Calculated properties

## perovskite NdAlO3, stress-free, space group R-3c, pseudocubic axes a ≤ b ≤ c
PBEsol on r2SCAN+rVV10 geometries results
remark: not checked against measurements; functionals give different space groups
mean Born effective charge Z*aa of Nd: 4.24 e
average Born effective charge of Nd along the b axis: 4.25 e
mean cc component of the Born effective charge tensor of Nd: 4.25 e
mean Born effective charge Z*aa of Al: 2.92 e
average Born effective charge of Al along the b axis: 2.92 e
mean cc component of the Born effective charge tensor of Al: 2.92 e